post-reaction complex of the ligand exchange AlF3 + BBr3 → AlBrF2 + BBr2F in the gas phase, singlet; ωB97X-D3(BJ); S − S(separated reactants) at 298 K and 1 bar -149.4 J/(mol K); bond length d_Al–Br of the additional bond between the two reacting species 2.34 angstrom; order of the additional aluminum-bromine bond between the two reacting species from Mayer analysis 0.82; bond length d_F–B of the additional bond between the two reacting species 1.48 angstrom; order of the additional fluorine-boron bond between the two reacting species from Mayer analysis 0.73; sum of Hirshfeld atomic charges Σq over the fragment from reactant 1 -0.01 e
Al diffusion along the Σ7 (321)[-111] symmetric tilt grain boundary in bcc Mo; RPBE (remark: the same calculation in r2SCAN missed its lab check); activation energy for diffusion along [-111] (including any defect formation energy) 1.69 eV; activation energy for diffusion along [1-45] (including any defect formation energy) 3.20 eV; activation energy difference relative to bulk diffusion, along the easiest direction -2.30 eV; activation energy in the easiest direction minus the bulk value, plus the segregation energy -2.64 eV